First-principles data

compound; symmetry; case; method; remark; ionization energy [eV]; experiment
zincblende zinc selenide; -; (110) slab, 12.0 Å thick layer; DFT (PBE); -; 5.73; ionisation energy 6.82 eV ((110) face, photothreshold)
WSSe; P-3m1, No. 164; atomically thin sheet, 1-layer-thick film; r2SCAN+D3(BJ); doubtful; 5.97; -
ordered Mg0.25Zn0.75S0.75Se0.25; R3m, No. 160; (11-20) slab, 9.9 Å thick layer; DFT (PBE); -; 5.90; -
HfS3; P21/m; sheet, 2 layers; DFT (PBEsol); -; 5.89; -
Sb2SeTe2; R-3m, No. 166; atomically thin sheet, layer count 2; PBE+D4; -; 5.50; -
LiSbO2; P4mm, No. 99; atomically thin sheet, layer count 2; DFT (LDA); doubtful; 4.96; -
scheelite-type zirconium silicate; -; (001) slab, 5.2 Å thick layer; HSE06@PBE; -; 8.69; -
magnesium iodide (MgI2); -; atomically thin sheet; DFT (PBEsol); -; 6.37; -
ordered W0.5Mo0.5Te1.5S0.5; -; atomically thin sheet; HSEsol; doubtful; 5.58; -
SnPtS3Se; Pm, No. 6; atomically thin sheet, 1-layer-thick film; PBE+D3(BJ); doubtful; 6.14; -
ordered In0.2Al0.8As0.8Sb0.2; Imm2, No. 44; (010) slab, 4.1 Å thick layer; DFT (LDA); -; 5.34; -
anatase-type ZrO2; I41/amd; (001) surface, 13.5 Å film; DFT (LDA); -; 6.26; -